DFT results

According to DD-RSH-CAM with spin-orbit coupling, Cd2Zn2TeSe3 (space group C2, no. 5) has a calculated excess of the least direct gap over the band gap by DD-RSH-CAM of 0.00 eV.
According to HSE06, Ba2CoZr3F20 (space group P1, no. 1) has a calculated band gap of 3.0 eV.
According to r2SCAN, the (10-14) surface of HfTiN (space group P-3m1, no. 164) has a work function of 3.7 eV.
At the r2SCAN level, TmPdSn (space group P-62m, no. 189) shows a formation energy of -1.0 eV/atom.
At the r2SCAN level, SnGeTe2 (space group Pm, no. 6) shows a density of 5.97 g/cm³, an energy above competing phases of 34 meV/atom and a cohesive energy of 3.04 eV/atom.
According to r2SCAN, Ca5TeS4 (space group I4/mmm) has a bulk modulus of 54 GPa.
According to r2SCAN, Al5Sb3Te3 (space group Cm) has a density of 4.34 g/cm³, an energy above competing phases of 23 meV/atom and a cohesive energy of 3.33 eV/atom.
According to RPA, on RPBE's structures, the (110) surface of YNi4Si (space group Cmmm) has an adsorption energy of CO in the RPA of -1.83 eV.
At the r2SCAN level, Hf5Zr5Ga6 (space group Amm2, no. 38) shows a formation energy of -0.6 eV/atom.
According to r2SCAN+U, Ba24RuV7O40 (space group I-4m2) has a largest atomic moment of 2.43 μB and a magnetisation of 0.10 T.
According to r2SCAN, interstitial Br in Pb2ZrTiO6 (space group P4mm) (remark: with one O atom pushed out of its site, for that concentration alone, with the framework broken) has a binding energy of one added Br atom of -3.95 eV.
At the HSE06 level, LaLuO2 (space group R-3m) shows a calculated band gap of 0.0 eV.